First-principles data

DFT-PBEsol predicts that Zr₂MnRh (space group No. 71) has a formation enthalpy of -0.46 eV per atom. rVV10 gives C₅H₄Cl₂OS₂ (space group No. 15) a formation enthalpy of -0.27 eV per atom. revTPSS predicts that KTlCdSnTe₄ (space group No. 23) has a formation enthalpy of -0.50 eV per atom. DFT (LDA) predicts that Ta12Cu3Ni (space group I4/mmm) (remark: doubtful: it includes the strain energy of another functional's geometry) has a formation enthalpy of 0.08 eV per atom. DFT-PBEsol predicts that TiNi₂Si₆ (space group No. 164) has a formation enthalpy of -0.41 eV per atom. AM05 gives CdAl₄P₄Te (space group No. 160) (remark: doubtful: it includes the strain energy of another functional's geometry) a formation enthalpy of -0.41 eV per atom. DFT-r2SCAN gives CaPt₂AlSi (space group No. 129) a formation enthalpy of -1.09 eV per atom. rSCAN predicts that LaB₆ (space group No. 221) (remark: doubtful: it includes the strain energy of another functional's geometry) has a formation enthalpy of -0.62 eV per atom. Experimentally, it has a formation enthalpy of -400 kJ/mol (cubic hexaboride).